Simulation summary

Crystal	Theory	Remark	Result
R-3m Bi4Se3(0001) on I41/amd YSi2(103)	r2SCAN+rVV10	-	work of separation 0.599 J/m2; shortest interatomic distance across the interface 3.05 Å; CPD 0.106 eV
Cs2PbCl6(111) on top of hexagonal BN(0001)	r2SCAN+rVV10	-	work of separation 0.269 J/m2; shortest interatomic distance across the interface 3.36 Å; interface dipole Δ 0.119 eV
Sm2O2S(0001) on top of MoSe2(0001), coincidence cell 2	r2SCAN+rVV10	-	work of separation 0.359 J/m2; shortest interatomic distance across the interface 3.06 Å; interface dipole Δ -0.104 eV
HgCdTe2(001) [zincblende (100)] on top of TaON(11-1)	r2SCAN+rVV10	-	work of separation 0.372 J/m2; shortest interatomic distance across the interface 2.63 Å; interface dipole Δ -0.0238 eV
Fm-3m Al(111) on Pnma SrCaGe(001)	r2SCAN+rVV10	this method failed a lab check: work of separation	work of separation 1.22 J/m2
ZrS(001) on top of Cu(100), coincidence cell 2	r2SCAN+rVV10	-	work of separation 1.37 J/m2; shortest interatomic distance across the interface 2.28 Å; CPD -1.25 eV
SiSe2(010) on top of TiCoSb(100)	r2SCAN+rVV10	-	work of separation 1.72 J/m2; shortest interatomic distance across the interface 2.15 Å; interface dipole Δ 0.463 eV
P63/mcm Sc5Ge3(10-10) on P-6m2 WC(10-11)	r2SCAN+rVV10	-	work of separation 3.85 J/m2; shortest interatomic distance across the interface 2.38 Å; CPD -1.16 eV
Ag2SeO4(011) on top of orthorhombic SrZrO3(001)	r2SCAN+rVV10	-	work of separation 1.32 J/m2; shortest interatomic distance across the interface 2.15 Å; interface dipole Δ -0.376 eV
MnIr(110) on top of Nd2O2S(0001)	r2SCAN+rVV10	this method failed a lab check: work of separation	work of separation 1.67 J/m2
YF3(101) on top of CdF2(111)	r2SCAN+rVV10	-	work of separation 0.825 J/m2; shortest interatomic distance across the interface 2.17 Å; interface dipole Δ 0.368 eV
Ni(100) on top of PrMg(100)	r2SCAN+rVV10	-	work of separation 3.17 J/m2; shortest interatomic distance across the interface 2.60 Å; CPD 2.47 eV
RhSi(111) on top of Pa(110)	r2SCAN+rVV10	-	work of separation 4.07 J/m2; shortest interatomic distance across the interface 2.58 Å
Li2CN2(101) on top of CaSb2O6(10-11)	r2SCAN+rVV10	-	work of separation 1.17 J/m2; shortest interatomic distance across the interface 1.99 Å; interface dipole Δ -1.47 eV
hexagonal CdS(0001)A on top of Sb2Te3(0001)	r2SCAN+rVV10	-	work of separation 0.365 J/m2; shortest interatomic distance across the interface 3.15 Å; interface dipole Δ 0.622 eV
P63/mmc Mg(0001) on R-3m PdCoO2(01-12)	r2SCAN+rVV10	-	work of separation 2.53 J/m2; shortest interatomic distance across the interface 1.99 Å; CPD -1.24 eV